Calculated properties

[DFT (PBEsol)] tetragonal (P42/nmc) phase of Hf₀.₅Zr₀.₅O₂ doped with Ba on 3.12% of cation sites, with 1.56% of the O sites vacant for charge compensation, fully relaxed, single Zr₁₆Hf₁₅BaO₆₃ SQS (remark: the same calculation in r2SCAN+rVV10 missed its lab check; the tetragonal cell is distorted, and is tetragonal only on average): E − E_Pca2_1 = 31.3 meV per formula unit
[r2SCAN+rVV10] tetragonal (P42/nmc) HfO2 with Zr on 75% of the cation sites, with the dopants filling adjacent cation planes in turn, normal to the polar phase's b axis, stress-free, Zr24Hf8O64 cell (remark: this method missed its lab check): E − E_Pca2_1 = 40.4 meV per formula unit
[DFT (PBEsol)] tetragonal (P42/nmc) phase of ZrO₂ doped with Be on 9.38% of cation sites, with 4.69% of the O sites vacant for charge compensation, fully relaxed, single Zr₂₉Be₃O₆₁ SQS (remark: the same calculation in r2SCAN+rVV10 missed its lab check; a more distorted form of the stress-free polar phase is lower; the tetragonal cell is distorted, and is tetragonal only on average): E − E_Pca2_1 = -101.5 meV per formula unit
[DFT (PBEsol)] tin-doped ZrO₂, monoclinic P21/c polymorph, 3.12% cation-site doping, fully relaxed, single Zr₃₁SnO₆₄ SQS (remark: not checked against measurements): E − E_Pca2_1 = -50.0 meV per formula unit
[HSE06 on r2SCAN+rVV10 geometries] vacancy-compensated In-doped ZrO₂ in the antipolar Pbca structure, 12.5% In on cation sites, 3.12% V_O on O sites, fully relaxed, single Zr₂₈In₄O₆₂ SQS (remark: not checked against measurements): E − E_Pca2_1 = -2.3 meV per formula unit
[DFT (r2SCAN)] antipolar orthorhombic (Pbca) ZrO2 with Ge on 6.25% of the cation sites, with the dopants filling adjacent cation planes in turn, normal to the polar phase's c axis, stress-free, Zr30Ge2O64 cell (remark: not checked against measurements): E − E_Pca2_1 = 31.3 meV per formula unit
[HSE06 on r2SCAN+rVV10 geometries] m-phase Hf₀.₅Zr₀.₅O₂ (P21/c) containing lutetium at 12.5% and niobium at 12.5% of all cations, fully relaxed, single Hf₁₂Zr₁₂Lu₄Nb₄O₆₄ SQS (remark: not checked against measurements): E − E_Pca2_1 = -51.3 meV per formula unit
[DFT (r2SCAN)] tetragonal (P42/nmc) HfO2 with Yb on 12.5% of the cation sites and compensating vacancies on 3.12% of the O sites, stress-free, one quasi-random Hf28Yb4O62 cell (remark: the same calculation in r2SCAN+rVV10 missed its lab check; the tetragonal cell is distorted, and is tetragonal only on average): E − E_Pca2_1 = -4.9 meV per formula unit